Simulation summary

| Crystal | Space group | Case | Functional | Remark | Result |
|---|---|---|---|---|---|
| CoNi5 | Amm2 | aluminum incorporated on the nickel sublattice (Al_{Ni}) (site 5 of 5), on 1 of 30 sublattice sites | PBEsol | doubtful | net spin moment of the cell 27.52 μB |
| nickel(II) oxide | R-3m | scandium incorporated on the nickel sublattice (Sc_{Ni}), on 1 of 14 sublattice sites | PBEsol | doubtful: the moment doesn't fit the electron count, so bands are partly filled on this k-mesh | net spin moment of the cell 1.781 μB; largest spin moment on one atom 1.291 μB |
| CdZn5S6 | R3 | neutral interstitial hydrogen (H_{i}), periodic cell with 24 atoms | LDA | - | net spin moment of the cell 0.995 μB; largest spin moment on one atom 0.315 μB |
| CrAl | Pnma | neutral aluminum-on-chromium antisite defect (Al_{Cr}) (next to 10 Al and 4 Cr), periodic cell with 32 atoms | mBEEF | doubtful: the moment doesn't fit the electron count, so bands are partly filled on this k-mesh | net spin moment of the cell 2.457 μB; largest spin moment on one atom 2.595 μB |
| BiSbSTe2 | P1 | neutral vacant antimony site (Va_{Sb}) (6-fold site), periodic cell with 30 atoms | rev-vdW-DF2 | doubtful | net spin moment of the cell 0.436 μB; largest spin moment on one atom 0.092 μB |
| disilicon dinitride oxide | Cmc21 | sodium incorporated on the silicon sublattice (Na_{Si}), on 1 of 12 sublattice sites | PBEsol | - | net spin moment of the cell 3 μB; largest spin moment on one atom 0.556 μB |
| BaSr2Mn2Si4O14 | C2 | neutral vacant manganese site (Va_{Mn}) (10-fold site), periodic cell with 46 atoms | r²SCAN+rVV10 | - | net spin moment of the cell 9 μB; largest spin moment on one atom 2.611 μB |
| ordered Mg0.25Zn0.75S | P3m1 | bromine incorporated on the sulfur sublattice (Br_{S}) (site 7 of 8), on 1 of 24 sublattice sites | PBEsol | doubtful | net spin moment of the cell 0.338 μB; largest spin moment on one atom 0.011 μB |
| ordered Sn0.25Ge0.75O2 | P2/m | nitrogen incorporated on the oxygen sublattice (N_{O}) (site 3 of 4), on 1 of 32 sublattice sites | PBEsol | - | net spin moment of the cell 1 μB; largest spin moment on one atom 0.660 μB |
| B-niobium(V) oxide | - | platinum incorporated on the niobium sublattice (Pt_{Nb}), on 1 of 8 sublattice sites | r²SCAN+rVV10 | - | net spin moment of the cell 1 μB; largest spin moment on one atom 0.619 μB |
| Th2N2Se | P-3m1 | antimony incorporated on the selenium sublattice (Sb_{Se}), on 1 of 6 sublattice sites | r2SCAN | - | net spin moment of the cell 1 μB |
| ScPdNi2 | P4/mmm | neutral vacant palladium site (Va_{Pd}), periodic cell with 32 atoms | BLYP | doubtful | net spin moment of the cell 1.753 μB |
| 2H-tungsten disulfide | - | rhodium incorporated on the tungsten sublattice (Rh_{W}), on 1 of 8 sublattice sites | rVV10 | doubtful: the moment doesn't fit the electron count, so bands are partly filled on this k-mesh | net spin moment of the cell 0.876 μB; largest spin moment on one atom 0.278 μB |
| double perovskite Ba2CdWO6 | Fm-3m | Li substituting for Cd, 1 in 4 | HSE06 | doubtful | net spin moment of the cell 1 μB |
| LiSrHTa2O7 | Ama2 | ruthenium incorporated on the tantalum sublattice (Ru_{Ta}) (6-fold site), doped with 25% ruthenium | TASK | - | net spin moment of the cell 3.001 μB |
| Na4NpO5 | I4/m | nitrogen incorporated on the oxygen sublattice (N_{O}) (6-fold site), on 1 of 15 sublattice sites | MVS | - | net spin moment of the cell 4.003 μB; largest spin moment on one atom 1.319 μB |